Simulation summary

r2SCAN+rVV10//rev-vdW-DF2 gives CH₃CH₂CH₂* → CH₃CHCH₂* + H* on Ir(100) (remark: the same calculation in rev-vdW-DF2 missed its lab check) an Ea from the adsorbed reactant of 0.17 eV.

r2SCAN on HSE06 geometries gives Mn on Ti's site in tetragonal SrTiO3 (space group I4/mcm) (charge -1, spin 2, about C1 symmetry) (remark: some of the distortion may be the host's own) a total spin population on the Mn atoms of 3.61 electrons, a total spin population on the O atoms of 0.25 electrons, a total spin population on the Sr atoms of 0.00 electrons and a total spin population on the Ti atoms of 0.14 electrons.

PBEsol (partly with r2SCAN force constants) + T-matrix and Boltzmann transport predicts that an Al interstitial defect (Alᵢ) in 4H-SiC (4H polytype, charge +1, no free-carrier scattering, averaged over directions) (remark: the same calculation in r2SCAN missed its lab check on dopants that give free carriers; the defect's scattering is probably a little low; from a small supercell, whose images affect the defect strongly) has a lattice contribution to the thermal conductivity at room temperature with 1 × 10¹⁷ defects per cm³ of 424 W/(m·K), a phononic thermal conductivity at room temperature with 1 × 10¹⁸ defects per cubic centimeter of 409 W/(m·K), a kL (300 K, defect conc. 1e19 cm⁻³) of 328 W/(m·K) and a κL at room temperature with 1 × 10²⁰ defects/cm³ of 176 W/(m·K).

r2SCAN ΔSCF predicts that a substitutional F impurity at the O site adjacent to a substitutional F impurity at the O site (F_O–F_O) in hexagonal GeO₂ (charge 0, atom: Ge with 2 O at 1.76 to 1.78 Å, 1 F at 1.78 Å and 1 Ge at 2.46 Å, 1.1 Å from the defect) (remark: such values missed their lab check) has a binding-energy shift of the Ge 2p photoemission peak from its position in the defect-free material of -0.11 eV, a Ge 2p initial-state CLS vs. defect-free bulk of 0.25 eV and a ΔEB(Ge 2p) due to final-state effects (vs. the pristine host) of -0.36 eV.

PBEsol on r2SCAN+rVV10 geometries gives an MFM capacitor at V = 0 (film: Pca21 ZrO₂ (001), both electrodes: TiC (111) with Ti termination) (8 cation planes thick, rock-salt TiC strained to fit the film, abrupt single-domain model, polarization counted from cubic fluorite) (remark: the same calculation in HSE06 missed its lab check; the film became distorted at an interface) an electron SBH at the interface on the tail side of the polarization vector of 0.46 eV, an electron barrier height for polarization directed toward the interface of 0.34 eV, a hole SBH at the interface on the tail side of the polarization vector of 3.38 eV and a depth of the valence-band maximum below the electrode Fermi level (P toward the interface) of 3.49 eV.

DFT (PBEsol) gives hydrogen interfacial diffusion at the coincidence-lattice interface of Cu(111) against Ti(0001) (matched at 4:3 surface cells, rotated by 30°, Ti strained by -0.6% and -0.6%) (remark: the same calculation in r2SCAN missed its lab check; an idealized interface; the defect probably lies lower away from the interface) a ΔE_seg (reference: most stable solute site in bulk Cu, negative = segregation favored) of -0.65 eV.

rev-vdW-DF2 gives an ordered monolayer of the thiol C10H5F17S (R-SH → RS* + ½ H2, R = 1H,1H,2H,2H-perfluorodecyl) on uncoated W₂N(001) in the tetragonal β-Mo₂N structure type (3.64 molecules per nm², 2 per cell) (remark: not checked against measurements) a surface work function prior to functionalisation of 4.23 eV.

r2SCAN on r2SCAN+rVV10 geometries predicts that the reaction Sn-O + H2O → Sn-OH + H-O of one molecule with one Sn-O bond in amorphous phase of SnO₂ (lowest found in a search over such bonds) (remark: barely checked against measurements; a learned potential made the glass; probably about 0.2 eV too low, to judge by coupled cluster on molecules; the search is unsure in glasses with a metal; the molecule may have easier ways to react; the attacked bond doesn't fully break) has an ETS (vs. free gas + empty glass) of -0.50 eV.

DFT (r2SCAN) gives O interstitial (O_i) near the interface, o-Hf₀.₅Zr₀.₅O₂(100) on a-SiO₂ (0.8 Å into the amorphous SiO2 from interface 2, bonded to 1 O + 1 Si at charge +2, bonded to 1 Hf + 2 Si at charge -2) (remark: one site in one model; the same calculation in HSE06 missed its lab check) a thermodynamic transition level (+1/0) with respect to the valence band maximum of orthorhombic Hf₀.₅Zr₀.₅O₂ of 0.70 eV.

PBEsol on HSE06 geometries predicts that interstitial H (charge +1; 0.6 Å into the amorphous InGaZnO4 from the interface; nearest its centre are H at 0.0 Å, O at 1.0 Å and O at 2.1 Å) in a stack of simulation model 2 of a non-crystalline SiO₂ layer over non-crystalline InGaZnO₄ (remark: atoms' shifts narrowly missed their lab check; one small model of the interface; atoms move off their sites) has an initial-state In 3d XPS shift produced by the defect at a single atomic site 2.7 Å from its center of 0.17 eV, an initial-state O 1s XPS shift produced by the defect at a single atomic site 2.7 Å from its center of 0.17 eV, an initial-state Si 2p XPS shift produced by the defect at a single atomic site 2.8 Å from its center of 0.39 eV, an initial-state Zn 2p XPS shift produced by the defect at a single atomic site 2.9 Å from its center of 0.21 eV, an initial-state O 1s XPS shift produced by the defect at a single atomic site 3.0 Å from its center of 0.36 eV and an initial-state O 1s XPS shift produced by the defect at a single atomic site 3.3 Å from its center of 0.22 eV.

RPBE//rev-vdW-DF2 gives the surface reaction HCOOH(ads) → HCO(ads) + OH(ads) on PF₃-covered Rh(111) (3.0 PF₃ per nm²) (1.01 nm² cell) (remark: the barrier may be too high, as the path starts above the reactants' lowest state) an Ea from the adsorbed reactant of 0.92 eV and an ETS − E(separately adsorbed products) of 0.49 eV.

ωB97X-D3(BJ) gives the transition state of the gas-phase ligand exchange MoH(O)2I + SiH4 → MoH2(O)2 + SiH3I (singlet path) a Si···I separation in the nascent bond of 2.71 angstrom and a MBO of the forming Si–I bond of 0.63.

PBE0-D3(BJ)/SMD//B3LYP-D4 with no outer waters predicts that the aqueous conversion of [Mn(C6H5O2)(H2O)4]⁺ (octahedral, sextet, ligand bound by 1 phenolic O and 1 phenolic OH, protonated at coordinated phenolic O) to [Mn(C6H5O2)(H2O)3]⁺ (trigonal bipyramidal, sextet, ligand bound by 1 phenolic O and 1 phenolic OH, protonated at coordinated phenolic O) (balanced by liquid water; ligand, in any protonation state: catecholate) (remark: not checked against measurements) has a standard Gibbs energy change (ΔG°, 25 °C) of 12.7 kJ mol⁻¹.

hybrid DFT (HSE06) predicts that Ca on Hf's site next to Zr on Hf's site in monoclinic HfO2 (space group P21/c) (charge -1, spin 1/2, about C1 symmetry, nucleus: Hf with 7 O at 2.03 to 2.34 Å, 2.04 Å from the atom with the most spin) (remark: this charge is never the stable one; the isotropic part lacks core polarization) has a ¹⁷⁷Hf A-tensor eigenvalue of smallest magnitude of -24.6 MHz, an intermediate-magnitude principal value of the ¹⁷⁷Hf hyperfine tensor of -26.3 MHz and a ¹⁷⁷Hf A-tensor eigenvalue of largest magnitude of -28.6 MHz.

r2SCAN+rVV10//rev-vdW-DF2 gives the reaction Zr(CH3)2Cp2* → Zr(CH2)(CH3)Cp2* + H* on Al-terminated D023-ZrAl3(110) (remark: this method puts whole depositions too far uphill) a ΔE_rxn (species adsorbed separately) of -0.75 eV.

DD-r2SCAN gives substitutional P adjacent to substitutional Bi (P_Ge–Bi_Ge) in Ge (net spin 0 μB at charge +2 and 1 μB at charge +1) (remark: one charge is never the lowest (negative U); the pair isn't bound at some charges; from an extrapolated curve; such values missed their lab check) a reorganization energy in charge state +1, from the optimized geometry of charge state +2 of 0.15 eV and a Huang–Rhys factor S for relaxation in charge state +1 from the geometry of charge state +2 of 13.